{"compound": "AuAg", "space_group": "R-3m", "method": "vdW-DF", "atomic volume [A^3/atom]": 19.4}